DFT results

Compound & Symmetry & Theory & Remark & Top optical phonon [cm-1] \\
\hline
TiSHI & R3m & rVV10 & without LO-TO splitting & 908 \\
SSc4 & Cmce & SevenNet-0 (machine-learned potential) & without LO-TO splitting & 290 \\